Calculated properties

Crystal	Symmetry	Case	Functional	Result
TlIn3H4Se4	P1	-	MACE-MPA-0+D3(BJ) (machine-learned potential)	V/N 26 Å³ per atom
Al2PSb	P-4m2	(110) in-plane biaxial strain of +1%	HSE06	calculated band gap 1.2 eV
Ti2NiGa intermetallic	P4/mmm	-	PBEsol	min. optical phonon freq. at Γ (imag. as negative) 131.0 cm-1; phonon resistivity ρph perpendicular to c at T = 300 K 28.75 uOhm cm; phonon resistivity ρph parallel to c at T = 300 K 24.24 uOhm cm; EPC constant λ 0.376; mean free path of electrons at 300 K 4.547 nm
Sc2Sn intermetallic	P63/mmc	-	r²SCAN+rVV10	formation energy per atom -0.6 eV per atom